- Cs2Cu2ZrTe4 [C2, #5]: DFT-PBEsol (remark: doubtful: it relaxed to a cell whose proportions differ from the given one's by over 8%) ΔE relative to the C222 ordered structure (100% unlike pairs) 119.7 meV per atom